Within RPBE on r2SCAN geometries, Sb_{Hf} in HfC in No. 225 (rich limits set by the pure elements or spontaneous vacancies, ignoring other compounds) (remark: not checked against measurements) is found to have a solution energy (Hf-rich, Sb from bulk Sb) of 5.81 eV and a solution energy (C-rich, Sb from bulk Sb) of 4.69 eV.
Mn on Si's site in Ni3Si in Pm-3m was studied in PBEsol on r2SCAN geometries (remark: not checked against measurements), where its solution energy (against bulk Mn and bulk Si) equals 2.24 eV.
P trapped at a vacancy of Zr in ZrSi2 in Cmcm (P next to 2 Si and 5 Zr, one Si atom moved from its own site to a site of Zr, including the vacancy's formation, P taken from PH3 with release of H2, removed Zr referred to the pure element) was studied in PBEsol on rescaled r2SCAN geometries (remark: not checked against measurements), where its solution energy (without zero-point energy) equals 3.92 eV and its solution energy (with zero-point energy from r2SCAN) equals 3.74 eV.
Within PBEsol on r2SCAN geometries, Ge_{C} in Ta2C in No. 164 (remark: not checked against measurements) is found to have a solution energy (against bulk Ge and diamond) of 4.87 eV.
One triplet O2 molecule in amorphous Ta3N5 (at one cell's lowest site, centred 2.54 Å from the nearest atom of the undisturbed glass, closest contact O to Ta 2.36 Å) was studied in rev-vdW-DF2 on r2SCAN+rVV10 geometries (remark: not checked against measurements; a learned potential made the glass; bonds of the glass change; the search can miss sites where the gas takes an electron or reacts; for the intact gas, which may also react with the glass; the gas is partly an ion, which semilocal DFT favours; some of the gas's spin passes to the glass), where its solution energy (from the free gas, negative if bound) equals 0.40 eV.
an added Co atom in a-SrTiO3 (charge +2, Fermi level at mid-gap, mean over cells' lowest sites) was studied in r2SCAN (remark: not checked against measurements; a learned potential made the glass), where its solution energy (against bulk Co) equals -0.10 eV and its solution energy (against a free Co atom) equals -4.73 eV.
Ag_{Ti} in TiSi2 in No. 63 was studied in r2SCAN (remark: not checked against measurements), where its solution energy (against bulk Ag and bulk Ti) equals 4.78 eV.
Pd_{C} in NbC in No. 225 (rich limits set by the pure elements or spontaneous vacancies, ignoring other compounds) was studied in r2SCAN (remark: not checked against measurements), where its solution energy (Nb-rich, Pd from bulk Pd) equals 3.02 eV and its solution energy (C-rich, Pd from bulk Pd) equals 3.08 eV.